Within anisotropic Eliashberg theory in r2SCAN, tetragonal La$_{2}$SiO (No. 129) (spin-orbit: if heavy) is found to have a superconducting temperature by anisotropic Eliashberg theory in r2SCAN, with any correction for spin-orbit coupling of 0.2 K.
triclinic Ti$_{3}$Ga$_{2}$Cd$_{3}$O$_{12}$ (No. 1) was studied in r2SCANh, where its magnetic moment equals 0.0 μB/atom.
Ca6HfS8 (Fm-3m) was studied in r2SCAN, where its strength of the strongest infrared line equals 3205 km/mol per formula unit, its strength per volume of all the infrared lines equals 18.73 km/mol per Å³, its share of the strongest infrared line in the strength of all equals 47 % and its highest vibration at Γ, without the longitudinal shift equals 309 cm⁻¹.
Within Boltzmann equation in r2SCAN+U, rhombohedral Mo$_{2}$O$_{3}$ (No. 167) (temperature: 300) (remark: without scattering by spins) is found to have a mean lattice thermal conductivity in r2SCAN+U at 300 K of 29.9 W/(m K), a lattice thermal conductivity in its worst direction at 300 K by the Boltzmann equation in r2SCAN+U of 24.39 W/(m K) and a ratio of the best direction's lattice thermal conductivity to the worst's at 300 K by the Boltzmann equation in r2SCAN+U of 1.68.
The (102) surface of NaAlAs4 (Pnma) was studied in r2SCAN+rVV10, where its ionization potential equals 4.3 eV.
Cs4Hg3Zn3Ge2Se12 (C2/c) was studied in r2SCAN, where its density equals 5.35 g/cm³, its energy above competing phases equals 13 meV/atom and its cohesive energy equals 2.75 eV/atom.
hexagonal Ir$_{3}$RuTm$_{2}$ (No. 194) was studied in r2SCAN, where its formation energy equals -0.8 eV/atom.
Fe3RuB16 (P2/m) was studied in r2SCAN, where its bulk modulus equals 280 GPa.
YZr2Ni3InBi2 (Imm2) (temperature: 900, bands: hse06, carriers: electrons, doping: 19) was studied in AMSET without the carriers' screening of phonons (r2SCAN's bands fitted to HSE06's, with spin-orbit coupling), where its mobility of electrons at 900 K by AMSET equals 78 cm²/(V s), its mobility of electrons at 900 K by AMSET along the second-best axis equals 76 cm²/(V s), its share of polar phonons in the pure crystal's scattering of electrons at 900 K equals 97 %, its rate at which polar phonons scatter electrons in the pure crystal at 900 K equals 39.7 per ps, its mobility with 10¹⁹ electrons per cm³ at 900 K by AMSET equals 74 cm²/(V s) and its conductivity with 10¹⁹ electrons per cm³ at 900 K by AMSET equals 459 S/cm.
Within r2SCAN, the (100) defect chalcopyrite Al$_{2}$ZnTe$_{4}$ surface is found to have a surface energy of 0.4 J/m2.
Within r2SCAN, modderite (CoAs) is found to have a magnetic moment of 0.2 μB/atom.
cubic Rb$_{4}$B$_{6}$Sb$_{11}$ (No. 196) was studied in HSE06, where its calculated band gap equals 1.0 eV.
Within HSE06, rhombohedral AlMgSbTe (No. 160) is found to have a calculated least direct gap of 2.15 eV.
Within vdW-DF3-opt2, BaAlN (P4/nmm) is found to have a magnetic moment of 0.0 μB/atom.
Within r2SCAN, the (10-2) monoclinic Pt$_{3}$NiSi$_{4}$ surface (No. 11) (spin-restricted) is found to have a work function of 5.0 eV.
Within r2SCAN, for the best-conducting or the mean polarisation, monoclinic Ir$_{3}$Te$_{8}$ (No. 10) (remark: above a zero of ε1 at 0.85 eV that is too damped to count) is found to have an energy of the lowest plasmon for the best-conducting or the mean polarisation of 18.68 eV.
Within r2SCAN+rVV10, orthorhombic MgK$_{2}$SiO$_{4}$ (No. 29) is found to have a magnetic moment of 0.0 μB/atom.
Within HSE06, rhombohedral Pb$_{3}$Sb$_{4}$O$_{9}$ (No. 146) is found to have a volume of 22 Å³/atom.
Within HSE06, rhombohedral LuI$_{3}$ (No. 167) is found to have a calculated band gap of 3.6 eV. As measured, LuI3 (R-3) has a band gap of 4.2 eV.
monoclinic RbTe$_{2}$O$_{6}$ (No. 12) (temperature: 300) was studied in Boltzmann equation in PBEsol, where its mean width of the phonons, as a share of their frequency, at 300 K by the Boltzmann equation in PBEsol equals 3.98 % and its share of the lattice thermal conductivity that is tunnelling between modes at 300 K by the Boltzmann equation in PBEsol equals 58.73 %.
orthorhombic TaInNF$_{3}$ (No. 36) was studied in HSE06, where its volume equals 21 Å³/atom.
Within r2SCAN, the (011) pseudobrookite TiSc$_{2}$O$_{5}$ surface is found to have a surface energy of 1.1 J/m2.
the (01-12) rhombohedral Ti$_{3}$ON surface (No. 148) was studied in r2SCAN, where its work function equals 3.1 eV.
Within r2SCAN, tetragonal ReTi$_{2}$ (No. 139) is found to have a bulk modulus of 166 GPa.